Ga₅Sb₃Se₃ [Pmm2, no. 25] was studied in HSE06 hybrid DFT, where its formation energy per atom equals -0.4 eV atom⁻¹.
Within DFT (PBEsol), InGa₂P₂Sb [Cm, no. 8] is found to have a formation energy per atom of -0.2 eV atom⁻¹.
Within r2SCAN+D4, Ag₆Au₂TeSe₃ [R3, no. 146] (remark: doubtful: it includes the strain energy of another functional's geometry) is found to have a formation energy per atom of -0.1 eV atom⁻¹.
Within OFR2, Ti₅C₂N₃ [P6̄m2, no. 187] is found to have a formation energy per atom of -1.1 eV atom⁻¹.
Within DFT (PBEsol), Al4N3P [Cm] is found to have a formation energy per atom of -1.0 eV atom⁻¹.
MgGaAl [I4mm, no. 107] was studied in r2SCAN meta-GGA, where its formation energy per atom equals 0.0 eV atom⁻¹.
Pb₄CdS₃Se₂ [I4mm, no. 107] was studied in SevenNet-0 (machine-learned potential), where its formation energy per atom equals -0.5 eV atom⁻¹.
Within HSE06 hybrid DFT, Ga₃Al₃P₅As [P3m1, no. 156] (remark: doubtful: it includes the strain energy of another functional's geometry) is found to have a formation energy per atom of -0.6 eV atom⁻¹.
BaMnCoP₂ [I4̄m2, no. 119] was studied in HSE06 hybrid DFT, where its formation energy per atom equals -0.4 eV atom⁻¹.
MgHfGa₆ [P4/mmm, no. 123] was studied in AM05 (remark: doubtful: it includes the strain energy of another functional's geometry), where its formation energy per atom equals -0.2 eV atom⁻¹.
In3GaN2As2 [P3m1] was studied in DFT (PBEsol), where its formation energy per atom equals 0.0 eV atom⁻¹.
Within MACE-MPA-0 (machine-learned potential), LaGa₂AlSb₄ [C2/m, no. 12] is found to have a formation energy per atom of -0.2 eV atom⁻¹.
Pb9Te2Se [C2/m] was studied in r2SCAN+SOC (remark: doubtful: it includes the strain energy of another functional's geometry), where its formation energy per atom equals -0.1 eV atom⁻¹.
Within DFT (PBEsol), Cd₃HgS₂Te₂ [R3m, no. 160] is found to have a formation energy per atom of -0.4 eV atom⁻¹.
Y₂ScGaN₄ [Pmmm, no. 47] was studied in HSE06 hybrid DFT, where its formation energy per atom equals -1.3 eV atom⁻¹.
Within DFT-LDA, Ba2Cd2Au4ZnHg [C222] (remark: doubtful: it includes the strain energy of another functional's geometry) is found to have a formation energy per atom of -0.5 eV atom⁻¹.
HfTa₂O₄ [I4₁/amd, no. 141] was studied in DFT (PBEsol), where its formation energy per atom equals -2.1 eV atom⁻¹.
CdMn4Se4Te [Cm] was studied in MACE-MPA-0 (machine-learned potential) (remark: not the ground state), where its formation energy per atom equals -0.4 eV atom⁻¹.
CsLaSe₂O₈ [P3̄m1, no. 164] was studied in r2SCAN meta-GGA, where its formation energy per atom equals -1.7 eV atom⁻¹.
Within PET-OMAD-S (machine-learned potential), Zr₄GaZnC₂ [P6̄m2, no. 187] is found to have a formation energy per atom of -0.7 eV atom⁻¹.
Within rVV10, TiSTe [P-6m2] is found to have a formation energy per atom of -0.9 eV atom⁻¹.
BeZn₄Te₅ [R3m, no. 160] was studied in PET-OMAD-S (machine-learned potential), where its formation energy per atom equals -0.4 eV atom⁻¹.
Within DFT (PBEsol), SrCaLa₄C₂Sn₂ [I4/mmm, no. 139] is found to have a formation energy per atom of -0.4 eV atom⁻¹.
ScZrCuZn [P4mm, no. 99] was studied in r2SCAN+D3(BJ), where its formation energy per atom equals -0.3 eV atom⁻¹.
Within BLYP, Ba₃HfZrSnO₉ [P3m1, no. 156] is found to have a formation energy per atom of -3.1 eV atom⁻¹.
PdCu3 [P63/mmc] was studied in BEEF-vdW (remark: doubtful: it includes the strain energy of another functional's geometry), where its formation energy per atom equals -0.1 eV atom⁻¹.
Within AM05, SrClI [P4/nmm] is found to have a formation energy per atom of -2.3 eV atom⁻¹.
Within DFT (PBEsol), In₂SbAlP₃As [Pm, no. 6] is found to have a formation energy per atom of -0.1 eV atom⁻¹.
Pb₂AlNbO₆ [P4/mmm, no. 123] was studied in DFT (PBEsol), where its formation energy per atom equals -2.2 eV atom⁻¹.
Within r2SCAN meta-GGA, PdAs₂ [C2/c, no. 15] is found to have a formation energy per atom of -0.3 eV atom⁻¹.
Within PET-OMat-S (machine-learned potential), Co₄Al₃GaGe₄ [I4mm, no. 107] is found to have a formation energy per atom of -0.3 eV atom⁻¹.
Within MS2, HfCo₃B [Pm3̄m, no. 221] is found to have a formation energy per atom of -0.4 eV atom⁻¹.